Q: What does PBEsol on HSE06 geometries give for Al-site Ge complexed with Al-site Li in wurtzite aluminum nitride (charge +1, spin 1, about C1 symmetry, nucleus: N with 3 Al at 1.89 to 1.90 Å and 1 Li at 2.30 Å, 3.45 Å from the atom with the most spin) (remark: the ground state is unsure)?
A: The a_iso(¹⁴N) is 6.48 MHz, the axial part b of the ¹⁴N hyperfine interaction (A∥ = a_iso + 2b) is 12.4 MHz, the ¹⁴N quadrupole coupling constant e²qQ/h is 3.79 MHz and the integrated spin magnetization in the atom's Voronoi volume is 0.549 electrons.